Compound; Space group; Method; CIE 1976 lightness; CIE 1976 a* coordinate; b* (CIELAB color); Metric chroma C*_ab
AuZn₃Ga; No. 4; r²SCAN; 89; 0.00; -1; 1
Mg₄Hf; No. 139; r²SCAN; 89; -6; -2; 6
LaPdGa₆; No. 123; r²SCAN; 79; 1; -1; 2
Pd2PtAg6; C2/m; r²SCAN; 81; 0.00; 5; 5
Ba₃Pt₃Sn; No. 63; r²SCAN; 73; -1; 8; 8
triple perovskite NaBa₃Os₂O₉; -; r²SCAN; 59; -15; 9; 17
Ti₃NiRu₂; No. 123; r²SCAN; 78; 2; -1; 2
Y₂Rh₄AlGe₃; No. 115; r²SCAN; 76; 1; 1; 1
Ca₂MgZn₃Si₄; No. 115; r²SCAN; 74; 2; -7; 8
SrAgTe₂; No. 139; r²SCAN+rVV10; 51; 5; -15; 16
Ba₂Pt₄AuIn₃; No. 115; r²SCAN; 76; 5; 2; 6
Sr₅SnSi₂; No. 140; r²SCAN; 73; 2; -4; 4
BaZn₁₁; No. 141; r²SCAN; 89; 0.00; 1; 1
Ni₅Zn₆; No. 71; r²SCAN; 80; 0.00; 16; 16
YPd₅Ga; No. 123; r²SCAN; 78; -1; -1; 2
Sr₂Pd₆GaGe; No. 12; r²SCAN; 76; 0.00; -4; 4
ZrRhIrSn; No. 216; r²SCAN; 71; 4; -4; 6
Nb₄InC₂O; No. 187; r²SCAN; 75; 2; 2; 3
Sr3Zn8Al3; Immm; r²SCAN; 86; 1; 0.00; 1
6H-BaRuO₃; -; r²SCAN; 46; -7; -6; 10
ScHfNi₂Al₄; No. 38; r²SCAN; 78; 0.00; 6; 6
YMg₂Pd₂; No. 139; r²SCAN; 83; 6; 10; 12
Ti₂NbC₂; No. 15; r²SCAN; 74; 2; 4; 5
Ta2N; P-31m; r²SCAN; 77; -1; 4; 4
NbNi₂Rh; No. 59; r²SCAN; 82; 0.00; -2; 2
PtInGe; No. 166; r²SCAN; 77; 4; -4; 6
Ta₃Nb₄W₄; No. 12; r²SCAN; 79; 1; 2; 2
ScAuGa₂; No. 123; r²SCAN; 81; 0.00; -3; 3
Pd₅AuZn₄; No. 123; r²SCAN; 80; 3; 7; 8
Ir₂PtZn₄; No. 65; r²SCAN; 77; 1; 6; 6
Mg3Pt2Sn; Pmc21; r²SCAN; 87; 0.00; 8; 8
Ca3NiCu8; R-3m; r²SCAN; 82; 2; 6; 6